compound & case & method & remark & (+2/+1) charge transition level above the VBM of amorphous Y2O3 [eV] & trap level (+2/+1) below EC of a-Y2O3 [eV] & (+2/+1) charge transition level above the VBM of amorphous SiO2 [eV] & trap level (+2/+1) below EC of a-SiO2 [eV] \\
\hline
an O vacancy near the interface of amorphous Y2O3 on amorphous SiO2 & 4.3 Å into the amorphous Y2O3 from interface 1, at a site bonded to 3 Y & HSE06 & one site in one model; a lower structure may be missing; this method missed its lab check & 3.73 & 1.42 & 5.31 & 2.16 \\